Computed values

ordered In$_{3.75}$Ga$_{0.25}$Sn (P4/mmm); r2SCAN; calculated electronic band gap: 0.0 eV
Na$_2$CaHfS$_4$ (P2/m); r2SCAN; electron density-of-states effective mass: 1.1 m_e; N$_C$ (300 K): 2.9e+19 per cm³; energy separation between the two lowest conduction bands: 1.52 eV; m$_h$: 0.74 m_e; density-of-states mass m$_d$* for holes: 1.3 m_e; effective DOS N$_v$ (T = 300 K): 3.6e+19 per cm³
La3Ni2Al3 (Cmcm); r2SCAN; modulus of rigidity (G): 13.7 GPa; Young's modulus of elasticity: 37.9 GPa; Poisson's ratio: 0.38; D$_{calc}$: 5.64 g cm⁻³; bulk modulus: 45.9 GPa; universal elastic anisotropy index: 5.9
RbTiP$_2$O$_7$ (P2$_1$/c); r2SCAN+U; number of 2p electrons per oxygen atom in filled states: 4.9; O 2p-band center vs. VBM (occupied states): -5.15 eV
KLiCdO2 (C2/m); r2SCAN; minimum lithium–oxygen bond distance d$_{min}$: 1.97 angstrom; minimum cadmium–oxygen bond distance d$_{min}$: 2.16 angstrom; minimum potassium–oxygen bond distance d$_{min}$: 2.64 angstrom
Ba$_3$GaAs (C2/m); r2SCAN+rVV10; mean Bader effective charge Q$_B$ of Ba: 1.02 e; mean Bader effective charge Q$_B$ of Ga: -1.20 e; mean Bader effective charge Q$_B$ of As: -1.84 e
NpHAt$_2$ (R3m); r2SCAN+rVV10; magnetic moment per atom: 0.0 μB/atom
Ti2V4Al3C3 (C2/c); r2SCAN; incompressibility: 175 GPa
ordered Ba$_{0.5}$Sr$_{0.5}$RhGe (P4mm); r2SCAN+rVV10; Im ε$_{inter}$ at ħω = 3 eV: 9.4; Im ε$_{inter}$ at ħω = 5 eV: 4.1
SrMg$_8$Al$_4$ (I4/mmm); r2SCAN; width of the photon-energy range with hyperbolic dispersion: 0.00 eV; average imaginary part of the interband relative permittivity (800–2500 nm): 65
Cs$_6$Au$_2$HCl$_3$ (C2/m); r2SCAN+rVV10 shifted to the HSE06 gap; optical absorption edge at 1 μm⁻¹ (direct transitions only): 3.61 eV; calculated absorption onset relative to the band gap: 0.25 eV; optical absorption edge at 10 μm⁻¹ (direct transitions only): 4.41 eV; linear absorption coefficient (direct transitions, 589 nm): 0.00 per μm; ideal solar cell efficiency for a 0.5 μm thick absorber with direct absorption only: 0.8 %
V4Mn3Fe (Pmmm); r2SCAN; Im ε$_{inter}$ at ħω = 3 eV: 23; Im ε$_{inter}$ at ħω = 5 eV: 9.7